Simulation summary

a-InGaZnO₄ cooled at a rate of 270 × 10¹² K/s, Zn atom (neighbours O at 1.79, 1.84 and 2.07 Å; nearest metal In at 2.94 Å; 2.11 Å from the defect) at an O vacancy (charge +2; the missing O was bonded to 1 In, 1 Ga and 1 Zn; nearest metals Zn at 2.1 Å, In at 2.5 Å, Ga at 3.0 Å, Ga at 3.1 Å and Ga at 3.5 Å)
functional: DFT-r2SCAN
remark: such values missed their lab check; a learned potential made the glass; the sign means little, as η is near 1
zinc-67 quadrupolar coupling C_Q: -50.7 MHz
electric field gradient asymmetry parameter: 0.94